Calculated properties

| compound | space group | method | result |
|---|---|---|---|
| C7H10FN3O3S | #2 | r²SCAN+rVV10 | bulk over shear modulus 2.81; longitudinal sound speed 3.67 km/s; transverse sound speed 1.80 km/s; mean sound speed 2.02 km/s; Debye temperature 284 K; minimum lattice thermal conductivity 0.90 W/(m K) |
| La2Ni4Zn5 | #69 | r²SCAN | theoretical band gap 0.00 eV |
| C17H15NO2 | #2 | r²SCAN+rVV10 | theoretical band gap 2.59 eV |
| Na3NbF7 | #8 | HSE | sizes of the largest moments within atomic spheres (Nb) 0.51 μB |
| Sc2CuGa3 | Pmm2 | r²SCAN | field gradient Vzz (Cu) 5.24 ×10²¹ V/m²; field gradient's asymmetry (Cu) 0.21; quadrupole coupling size (Cu) 27.9 MHz; highest NQR line (Cu) 14.0 MHz |
| Tl3Ce2USe6 | #12 | r²SCAN+rVV10 | volume 30.7 Å³/atom |
| SrNi2Sn2 | #129 | r²SCAN | formation energy -0.40 eV/atom |
| BaCd2BiSb | #156 | HSE | theoretical band gap 0.15 eV |
| Nb2Fe3Ir | P63/mmc | r²SCAN | wavelength (dip in reflectance) 420 nm; reflectance (dip in reflectance) 54 % |
| C10S2Cl6 | #7 | r²SCAN+rVV10 | hole mass (along c) 8.3 m_e; hole mass (along b) 19 m_e; hole mass (normal to the bc plane) 40 m_e |
| Mn3CoB4 | Pm | r²SCAN | elastic constant (C11) 510 GPa; elastic constant (C12) 152 GPa; elastic constant (C13) 146 GPa; elastic constant (C22) 522 GPa; elastic constant (C23) 182 GPa; elastic constant (C33) 374 GPa |
| AgPb2BrCl4 | C2/m | r²SCAN+rVV10 | electron mass (along b) 0.41 m_e; electron mass (at 7° from c) 0.54 m_e; electron mass (at 7° from the normal to the bc plane) 0.88 m_e |